formula	space group	case	functional	remark	weak-field ordinary Hall coefficient at 295 K with the magnetic field along the a axis [×10⁻¹⁰ m³/C]	initial slope dρ_H/dB of the ordinary Hall resistivity at 295 K for B ∥ c (negative if electron-like) [×10⁻¹⁰ m³/C]	orientationally averaged weak-field ordinary Hall coefficient at 295 K [×10⁻¹⁰ m³/C]
TlS (thallium monosulfide)	R3̄m	after r2SCAN structural relaxation	PBEsol + Boltzmann transport with a constant mean free path	the same calculation in r2SCAN missed its lab check; without dispersion, so weakly bound layers or chains may lie too far apart; it has a gap, or nearly one, in some functional, so may be no metal; so anisotropic that a polycrystal's value can lie far from the mean	-34.7	-71.8	-47.1